Simulation summary

rhombohedral ordered Ta$_{0.5}$Nb$_{0.5}$C (R$\bar{3}$m, no. 166) / r2SCAN / magnetic moment: 0.00 μB/atom
orthorhombic W-Os compound WOs$_3$ (Pmmn, no. 59) / r2SCAN / magnetic moment: 0.00 μB/atom
SrCaTiGeO6 (R3) / r2SCAN / magnetic moment: 0.00 μB/atom
Mo36N19 (Cm) / r2SCAN / magnetic moment: 0.00 μB/atom
OsGe20Te2 (P-3m1) / r2SCAN+rVV10 / magnetic moment: 0.00 μB/atom
orthorhombic La$_5$As$_4$Se (Immm, no. 71) / r2SCAN+rVV10 / magnetic moment: 0.00 μB/atom
orthorhombic SnCo$_3$CrWTiGe$_2$ (Pmn2$_1$, no. 31) / r2SCAN / magnetic moment: 0.00 μB/atom
trigonal LaBiMnO$_6$ (lanthanum bismuth manganese oxide) (P$\bar{3}$1c, no. 163) / r2SCAN / magnetic moment: 0.00 μB/atom
tetragonal Ba$_4$Sn$_3$O$_{10}$ (barium tin oxide) (I4/mmm, no. 139) / HSE06 / magnetic moment: 0.00 μB/atom
Co3IrGe6Te2 (P1) / r2SCAN (remark: the magnetic order is undecided) / magnetic moment: 0.09 μB/atom
monoclinic Na$_2$SrMgP$_2$O$_8$ (C2/c, no. 15) / r2SCAN / magnetic moment: 0.00 μB/atom
orthorhombic TiTlLi$_2$CsO$_4$ (Pbam, no. 55) / r2SCAN+rVV10 / magnetic moment: 0.00 μB/atom